DFT results

Formula; Space group; Case; Functional; Interatomic distance d_N–O from the defect N, averaged over 2 adjacent O atoms [angstrom]
HfZrO4; Pc; nearest-neighbor La_Hf–N_O pair, orthorhombic (polar), (001) planes occupied alternately by Hf and Zr, defect charge +2, O site with CN = 4, C1 local symmetry; PBEsol at r²SCAN's lattice; 1.434
bixbyite Sc2O3; -; nearest-neighbor N_O–Vac_Sc pair, charge state +4, C1 symmetry; HSE06 at r²SCAN's lattice; 1.227